First-principles data

bcc Mo Σ13 (510)[001] symmetric tilt grain boundary containing Ni, most stable site, one solute atom per 0.76 nm²
functional: r2SCAN
nearest Mo neighbour distance from the Ni solute: 2.44 Å
Bader charge of solute Ni: -0.89 e
Ni solute Voronoi volume: 12.3 Å3